DFT results

| crystal | symmetry | case | theory | remark | enthalpy of formation [eV per atom] | measured |
|---|---|---|---|---|---|---|
| NaBa2O6Cl | Fm-3m, no. 225 | - | r²SCAN | doubtful: it includes the strain energy of another functional's geometry | -1.37 | - |
| SnPtSe4 | C2/m, no. 12 | - | optB88-vdW | doubtful: it includes the strain energy of another functional's geometry | -0.36 | - |
| GaAl2As3 | Imm2 | - | MACE-MPA-0 (machine-learned potential) | - | -0.44 | - |
| Sr2CuO4 | I4/mmm | - | GGA-PBE | - | -1.80 | - |
| orthorhombic tridymite (SiO2) | C2221, no. 20 | - | GGA-PBE | - | -2.64 | SiO2 (phase not stated): formation enthalpy -910.7 kJ/mol (298 K) |
| Ti4CN3 | C2/m, no. 12 | - | SevenNet-0 (machine-learned potential) | - | -1.61 | - |
| ReMoS2Se2 | C2/m, no. 12 | - | optB86b-vdW | doubtful: it includes the strain energy of another functional's geometry | -0.57 | - |
| SbP | Aem2, no. 39 | isolated sheet, 1L | PET-OMat-S (machine-learned potential) | doubtful: it includes the strain energy of another functional's geometry | 0.24 | - |
| ordered Mg0.2Zn0.8S | R3m, no. 160 | - | PET-OMat-S (machine-learned potential) | - | -0.93 | - |
| WReS3Te | P21/m, no. 11 | - | PET-OMat-S (machine-learned potential) | doubtful: it includes the strain energy of another functional's geometry | -0.42 | - |
| ScInO3 | R32, no. 155 | - | LDA | - | -2.95 | - |
| ordered TiSi0.5Ge0.5 | C2/m, no. 12 | - | GGA-PBEsol | - | -0.58 | - |
| Ge5SiN8 | I-4 | - | r2SCAN+rVV10 | doubtful: it includes the strain energy of another functional's geometry | -0.38 | - |
| SnGeTe2 | P4/mmm | - | MACE-MPA-0 (machine-learned potential) | - | -0.18 | - |
| HfTiNO | R3m, no. 160 | - | GGA-PBEsol | - | -2.22 | - |
| MoSeTe | Pnma | - | SevenNet-0 (machine-learned potential) | doubtful: it includes the strain energy of another functional's geometry | -0.43 | - |
| ordered Sb2Te2.5Se0.5 | - | isolated sheet | PBE+D3 | - | -0.02 | - |
| HfMoN2 | P-6m2 | - | revPBE | doubtful: it includes the strain energy of another functional's geometry | -0.91 | - |
| TiTa3NbC5 | R3m | - | PW91 | doubtful: it includes the strain energy of another functional's geometry | -0.77 | - |
| ordered CdS0.5Se0.5 | P3m1, no. 156 | - | PET-MAD-S 1.6 (machine-learned potential) | - | -0.79 | - |
| Sb2SeTe2 | R3m, no. 160 | isolated sheet, 1L | SevenNet-0 (machine-learned potential) | doubtful: it includes the strain energy of another functional's geometry | -0.17 | - |
| PtNiAl3 | P3m1, no. 156 | - | MACE-MPA-0 (machine-learned potential) | - | -0.79 | - |
| Hf3SSe3Te2 | Cm, no. 8 | - | rev-vdW-DF2 | - | -1.23 | - |
| Cd8Zn4SeS7Te4 | P1, no. 1 | - | PET-MAD-S 1.6 (machine-learned potential) | - | -0.74 | - |